{"compound": "interstitial H near the Al₂O₃/As-terminated GaAs(001) interface", "system": "2.4 Å into the GaAs from interface 2, the lower As-terminated (001) face of GaAs against Al2O3, bonded to 1 As at charge +1, bonded to 1 Ga at charge -1", "method": "hybrid DFT (HSE06)", "remark": "one site in one model; its depth differs with its charge; this method missed its lab check", "U_eff (q = 0) [eV]": -2.12}
{"compound": "amorphous In-Ga-Zn-O (In:Ga:Zn = 5:1:6)", "system": "In atom (neighbours O at 2.01, 2.05, 2.25 and 2.54 Å; nearest metal In at 3.24 Å; 2.13 Å from the defect) with the most spin in its sphere at an O vacancy (charge +1; the missing O was bonded to 2 In and 2 Zn; nearest metals Zn at 2.1 Å, In at 2.1 Å, Zn at 2.2 Å, In at 2.3 Å and Ga at 3.7 Å)", "method": "HSE06 on r2SCAN geometries", "remark": "not checked against measurements; a learned potential made the glass; the structure isn't a minimum in HSE06; it may ionize in a larger cell; this method's Ga and In couplings were 30 to 70% too small in two measured radicals; the isotropic part lacks core polarization; this form is never the stable one in HSE06", "A_iso(¹¹⁵In) [MHz]": 2787, "¹¹⁵In A-tensor principal value (smallest by absolute value) [MHz]": 2718, "A_mid(¹¹⁵In) (hyperfine principal value of intermediate magnitude) [MHz]": 2723, "A_max(¹¹⁵In) (hyperfine principal value of largest magnitude) [MHz]": 2921}
{"compound": "fluorinated monoclinic HfO2(001), with 7.6 bridging F per nm², then modified (added HF: 0.9 per nm²)", "system": "recoil ejection of F from the surface, kick along the outward normal to the F atom, which has 1 F-Hf bond to the surface and is outermost, 1.06 nm² cell at 0 K, one trajectory after a recoil of 8.155 eV", "method": "r2SCAN molecular dynamics", "remark": "the fragment may still share charge with the slab where its flight was stopped", "normal component of the F kinetic energy after 58.06 fs [eV]": 2.04}
{"compound": "Ge(111)-2×2 adatom surface, otherwise clean", "system": "reaction Br* + H* → HBr(g) (recombinative desorption) at an adatom and the nearest rest atom (Ge-Br and Ge-H), 1.66 nm² simulation cell", "method": "HSE06-D3(BJ)//r2SCAN+rVV10", "remark": "not checked against measurements", "reaction energy with products at infinite separation [eV]": 1.71}
{"compound": "Si-terminated HfSi(210) (lattice constants b < c < a) with adsorbed SiCl₃F", "method": "detailed balance with unit sticking on r2SCAN+rVV10//rev-vdW-DF2", "remark": "the same calculation in rev-vdW-DF2 missed its lab check on binding energies", "log10 of the thermal desorption rate constant k_des in s⁻¹ at 200 °C": 10.0, "log10 of the thermal desorption rate constant k_des in s⁻¹ at 300 °C": 11.0, "log10 of the thermal desorption rate constant k_des in s⁻¹ at 400 °C": 11.7}
{"compound": "InGaZnO4", "space_group": "P2/m", "system": "W on In's site next to a vacancy of In, Ga and Zn ordered in rows, charge -1, spin 1/2, on the In site with 6 O at a mean 2.19 Å and the In site with 6 O at a mean 2.19 Å, about C1 symmetry, nucleus: O with 1 W at 1.92 Å, 1 Ga at 1.96 Å and 1 In at 2.23 Å, 1.92 Å from the atom with the most spin", "method": "hybrid DFT (HSE06)", "remark": "sensitive to the k-mesh", "oxygen-17 hyperfine interaction tensor eigenvalue closest to zero [MHz]": 7.77, "principal component of A(¹⁷O) with the second-largest magnitude [MHz]": 10.2, "largest-magnitude principal value of the ¹⁷O hyperfine tensor [MHz]": -11.5, "core contribution to the ¹⁷O Fermi contact term [MHz]": 2.19}
{"compound": "clean Ru(0001)", "system": "band of the skeletal bend at Ru bonded to C and 9 Ru (mixed with the skeletal bend at CH2 bonded to C and three Ru; antisymmetric Ru-C stretch of CH2 bonded to C and three Ru; 2 modes per cell) at the reacting site after the step ZnEt* → Zn* + Et* (earlier: ZnEt2 dissociates at its bond to Et), slab model with a cell area of 1.0 nm²", "method": "rev-vdW-DF2", "remark": "not checked against measurements; the product may have lower forms", "infrared intensity I⊥ (per cell, field perpendicular to the surface plane) [km/mol]": 0.0}
{"compound": "zinc blende gallium arsenide", "system": "arsenic–boron complex (As_{Ga}–B_{Ga}), charge +1, Cs symmetry, local vibrational mode: the 2nd highest of 3", "method": "DFT (r2SCAN)", "wave number within the harmonic approximation [cm-1]": 497, "vibrational wavenumber in the harmonic approximation using a cell with 64 sites and a single k point [cm-1]": 488, "harmonic local-mode frequency with boron-10 substituted for the defect's boron-11 atom [cm-1]": 519}
{"compound": "4H-SiC:O (P63mc, 1.56% of C sites, [O] = 7.6×10²⁰ cm⁻³)", "system": "uncharged dopants in a regular array, each on a quasi-cubic site next to 4 silicon atoms, r2SCAN lattice as before doping, mirror-only site symmetry, SOC ignored", "method": "LAK on r2SCAN geometries", "remark": "not checked against measurements; another form is close in energy, and other methods may prefer it; other states lie between the host-like edges", "calculated eigenvalue gap between occupied and empty bands of the doped system on the k-mesh used [eV]": 1.851}
{"compound": "c-boron nitride", "system": "sulfur–vacancy complex (S_{N}–V_{N}), charge +1, spin 1/2, about Cs symmetry, nucleus: B with 3 N at 1.50 to 1.55 Å, with the most spin, mean of 2 alike", "method": "hybrid DFT (HSE06)", "remark": "a lower, rearranged state exists", "¹¹B quadrupolar coupling constant CQ [MHz]": 1.77, "EFG asymmetry parameter η": 0.27, "N↑ − N↓ in the atom's Voronoi cell [electrons]": 0.248, "local s-channel spin population (PAW-sphere projection) [electrons]": 0.024, "net p-electron spin within the atom's projector augmented-wave sphere [electrons]": 0.123}
{"compound": "H-terminated Si(111) (one H per surface Si atom)", "system": "etch step (*Si)GeH2Cl + H(g) → *Si• + GeH3Cl(g) (H• breaking the last Ge-Si back bond, from the Ge side), lateral cell size: 1.15 nm²", "method": "r2SCAN+rVV10", "shift in the out-of-plane dipole per cell relative to the pre-step surface (positive toward vacuum, after reaction and loss of any volatile product) [e Å]": 0.18}
{"compound": "a Ga vacancy near the interface of pseudomorphic Al0.25Ga0.75N on GaN(0001)", "system": "3.5 Å into the Al0.25Ga0.75N from interface 2, the N face, (000-1), of GaN against Al0.25Ga0.75N, at a site bonded to 4 N, Fermi level at the VBM of GaN, against α-Ga", "method": "hybrid DFT (HSE06)", "remark": "one site in one model; the defect moves or rebonds away from this site; includes a wider rearrangement of the stack; a hybrid's energy for a metal is a doubtful reference; not checked against measurements", "formation energy, charge state +4 [eV]": 5.77, "formation energy, charge state +3 [eV]": 5.77, "formation energy, charge state +2 [eV]": 6.72}
{"compound": "the reaction CH3CHCH2* → CH3CHCH* + H* on Al/Cu-terminated θ-CuAl2(101)", "method": "RPBE//rev-vdW-DF2", "remark": "not checked against measurements", "reaction energy relative to isolated adsorbed species, without coadsorbate interactions [eV]": -0.28}
{"compound": "reaction TaCp2* + H* → Ta(Cp)* + CpH* on N-terminated ε-TaN(10-11)", "method": "harmonic transition-state theory on RPBE//rev-vdW-DF2", "remark": "the barrier may be far too high, as the path may not begin at the reactant's lowest pose", "log10 of the forward rate constant in site⁻¹ s⁻¹ at 200 °C and unit coverages": -19.8, "log10 of the forward rate constant in site⁻¹ s⁻¹ at 300 °C and unit coverages": -13.8, "log10 of the forward rate constant in site⁻¹ s⁻¹ at 400 °C and unit coverages": -9.5, "lg(k_rev/s⁻¹) at 300 °C, site-normalised, unit coverages": -12.5}
{"compound": "SiH2Cl2 adsorbed on Co/Si-terminated CoSi(100) precovered with 8.5 Cl per nm²", "system": "1.17 nm² cell", "method": "r2SCAN+rVV10//rev-vdW-DF2", "remark": "the slab's lower magnetic state isn't used; a rough estimate, and no saddle", "penetration energy of the molecule through the preadsorbed layer vs. gas phase [eV]": 0.77}
{"compound": "amorphous Ga-Zn oxide (Ga:Zn = 2:1)", "system": "Zn atom (bonded to 4 O; 2.75 Å from the defect) at interstitial H (charge -1; as a hydroxyl; nearest metals Ga at 2.5 Å, Zn at 2.6 Å, Ga at 2.7 Å, Zn at 2.7 Å and Zn at 2.9 Å)", "method": "LAK on r2SCAN geometries", "remark": "such values missed their lab check; a learned potential made the glass; metals trap two of the electrons; includes a lasting rearrangement of the glass", "⁶⁷Zn C_Q [MHz]": 25.9}
{"compound": "amorphous In-Ga-Zn oxide (In:Ga:Zn = 1:4:1)", "system": "Ga atom (bonded to 4 O; to 5 O without the defect; 2.27 Å from the defect) at an O vacancy (charge 0; the missing O was bonded to 3 Ga; nearest metals Ga at 2.2 Å, Ga at 2.3 Å, Ga at 2.3 Å, Zn at 2.8 Å and Ga at 3.1 Å)", "method": "DFT (r2SCAN)", "remark": "such values missed their lab check; a learned potential made the glass; includes a lasting rearrangement of the glass", "⁷¹Ga QCC (C_Q) [MHz]": 14.3, "EFG asymmetry parameter η": 0.72}
{"compound": "Y₂Si₂O₇ glass", "system": "reaction Si-O + NH3 → Si-NH2 + H-O of one molecule with one Si-O bond, for one 1.61 Å Si–O bond chosen for a low-energy transition state, attacked Si bonded to 4 O, leaving O bonded to 1 Si and 2 Y at 120° and 130° to that bond", "method": "transition-state theory on r2SCAN+rVV10", "remark": "not checked against measurements; a learned potential made the glass; other bonds change too; may be several orders of magnitude too high; the search is unsure in glasses with a metal; rough, as the saddle's unstable mode wasn't resolved; the attacked bond doesn't fully break; a higher saddle may lie on the way; no tunnelling or back reaction", "reaction rate per bond at 25 °C in equilibrium with a gas reservoir at 1 bar (log10 of the value in s⁻¹)": -11.4}
{"compound": "4H-SiC", "space_group": "P63mc", "system": "B on C's site next to Mg on Si's site, on the quasi-cubic site of C and the quasi-cubic site of Si, net spin 1 μB at charge +2 and 2 μB at charge +1", "method": "hybrid DFT (HSE06)", "remark": "it has rearranged away from the named sites; one charge is never the lowest (negative U); the same atoms are lower as another defect; such values missed their lab check", "emission linewidth at 0 K for electron capture by the +2 charge state [eV]": 0.38, "full width at half maximum of the emission band at 0 K for hole capture at charge +1 [eV]": 0.33}
{"compound": "the aqueous cleavage of the Si-O bond of Si(OSiH3)F2-OSiH3 (a cluster model of SiO2) by OH⁻", "system": "1 further explicit water, etchant at 1 mol/L, associative path", "method": "PBE0-D3(BJ)/SMD//B3LYP-D4", "remark": "this method missed its lab check; in ωB97M-V/SMD it lies below a neighboring minimum, so is no barrier from that side; with so few waters the separated reactants lie too high, so the etchant seems too reactive", "Gibbs free energy of the first transition state (Si-O bond formation and H transfer) relative to the separated reactants at 25 °C [kJ/mol]": 26.6}
{"compound": "surface decomposition of SiF₂N(CH₃)₂* to SiFN(CH₃)₂* + F* on the Si termination of Mo₅Si₃(110)", "method": "RPBE//rev-vdW-DF2", "remark": "not checked against measurements", "reaction energy relative to isolated adsorbed species, without coadsorbate interactions [eV]": 0.14}
{"compound": "MoF* on Si-terminated Mo₃Si(110) precovered with 14.8 Si*/nm²", "system": "periodic surface cell of 1.35 square nanometres", "method": "optB88-vdW//rev-vdW-DF2", "remark": "the same calculation in rev-vdW-DF2 missed its lab check on clean surfaces; the surface itself rearranges; the layer has a lower arrangement that the search missed", "formation energy, ΔE_form, using solid Mo, HF gas and H₂ gas as references [eV]": -0.86, "ΔE_ads relative to the clean surface (positive = weaker adsorption) [eV]": -0.31}
{"compound": "single Rh adatom at an A step (with a square microfacet) of Au(111)", "method": "transition-state theory on PBEsol with r2SCAN+rVV10's prefactor", "remark": "the same calculation in r2SCAN+rVV10 missed its lab check on barriers; the adatom is metastable, as it's lower once it enters or rearranges the surface", "step-down hop rate per path at 25 °C [s⁻¹]": 0.088, "step-down hop rate per path at 100 °C [s⁻¹]": 42, "step-down hop rate per path at 250 °C [s⁻¹]": 48000, "step-down hop rate per path at 400 °C [s⁻¹]": 2.4e+06}
{"compound": "silicon carbodiimide nitride (Si₂CN₄)", "space_group": "Aea2, orthorhombic", "system": "copper interstitial (Cuᵢ)", "method": "hybrid DFT (HSE06)", "remark": "a lower state may be missing; less sure for a partly filled d or f shell; the host's gap may be too narrow; this method missed its lab check", "E(+/2+) - E_VBM [eV]": 0.40, "E_CBM - E(+/2+) [eV]": 5.38, "E(−/+) - E_VBM [eV]": 3.82, "E_CBM - E(−/+) [eV]": 1.96}
{"compound": "GaP (F-43m) with Cd on 6.25% of the Ga sites (1.5×10²¹ cm⁻³)", "system": "periodic array of neutral dopants, at the undoped r2SCAN lattice, no spin-orbit coupling", "method": "TASK on r2SCAN geometries", "remark": "not checked against measurements", "VBM energy of the doped crystal relative to the pristine VBM, after alignment at the host cores [eV]": 0.204, "band-unfolding weight of the VBM state [%]": 90, "percentage contribution of cadmium to the valence band maximum (VBM) [%]": 4.9, "host-core-aligned shift of the conduction band minimum (CBM) with doping [eV]": 0.129, "spectral weight PKm(k) of the conduction band edge state [%]": 97, "Cd character at the bottom of the conduction band [%]": 2.3}
{"compound": "the aqueous oxidation of the Ge-Ge bond of Ge(GeH3)3-GeH3 (a cluster model of germanium) by H2O2 with F⁻", "system": "3 further explicit waters, etchant at 1 mol/L, its parts already together, one-step oxidation", "method": "ωB97M-V/C-PCM//B3LYP-D4", "remark": "this method missed its lab check", "complexation free energy at 25 °C (reactant complex minus separated reactants) [kJ/mol]": 41.9, "Gibbs free energy of activation from the separated reactants, 2 × Ge–O formed, Ge–Ge and O–O broken, H transferred, T = 25 °C [kJ/mol]": 155.7, "G(product complex) − G(separated reactants) at 25 °C [kJ/mol]": -287.6}
{"compound": "indium and gadolinium co-doped AlN, rocksalt phase, at 16.7% and 16.7% of the cation sites, respectively", "system": "no applied stress, one SQS realization with cell contents Al₃₂In₈Gd₈N₄₈", "method": "r2SCAN+rVV10", "remark": "not checked against measurements", "lattice parameter a [Å]": 4.390}
{"compound": "α-cristobalite SiO₂(101) surface with 4.9 single silanol groups per nm²", "system": "C atom (in C3NiO3; bonded to O and Ni; one of 3 alike) of the adsorbed product of the step Ni(CO)4 → Ni(CO)3* + CO, at a coverage of 0.61/nm²", "method": "r2SCAN+rVV10", "remark": "the product may have lower forms", "length of the C–O bond [Å]": 1.15, "length of the C–Ni bond [Å]": 1.77, "z − z(top heavy atom of the adsorbate-free surface) [Å]": 1.0}
{"compound": "wurtzite aluminum nitride", "space_group": "P6₃mc, hexagonal", "system": "yttrium–vacancy complex (Y_{Al}–V_{N}), charge +1, atom: Y with 4 N at 2.15 to 2.85 Å, part of the defect", "method": "r2SCAN ΔSCF", "remark": "such values missed their lab check, which had only other elements", "Y 3d BE shift referenced to the yttrium-on-aluminum defect with charge 0 [eV]": 0.88, "initial-state Y 3d binding-energy shift with respect to the Y_Al defect with charge 0 [eV]": 1.13, "final-state contribution to the Y 3d core-level shift relative to Y on the Al site in charge state 0 [eV]": -0.25}
{"compound": "an O vacancy with added S near the interface of amorphous HfO2 on amorphous InGa3Zn2O8", "system": "0.7 Å into the amorphous InGa3Zn2O8 from interface 1", "method": "hybrid DFT (HSE06)", "remark": "one site in one model; this method missed its lab check", "isotropic 33S hyperfine splitting constant of the atom bearing the most spin density, in the +5 charge state [MHz]": 51.7}
{"compound": "hydrogenated amorphous silicon, with 10% H (modelled as H12Si108)", "system": "one CH4 molecule, at one cell's bottleneck, in a ring of 10 Si atoms, centred 2.05 Å from the nearest atom of the undisturbed glass, closest contact H to Si 1.78 Å", "method": "r2SCAN on r2SCAN+rVV10 geometries", "remark": "not checked against measurements; a learned potential made the glass; bonds of the glass change; a lower path may be missing", "activation energy of permeability (peak of the lowest-barrier path across the glass, gas-phase reference) [eV]": 5.33, "activation energy for diffusion, from the most stable site to the top of the easiest path through the glass [eV]": 5.20}
{"compound": "polar orthorhombic HfO₂ (space group 29) with cation-site Y at 6.25% and compensating O vacancies on 1.56% of the O sublattice", "system": "(111)-oriented film at -3% epitaxial strain, biaxial, one Hf₃₀Y₂O₆₃ special quasirandom structure, uniform switching through the Pbcm phase, oxygen ions passing through the cation planes", "method": "r2SCAN+rVV10", "VTS per cation [Å3]": 31.82, "calculated Eg (at the transition state) [eV]": 3.6}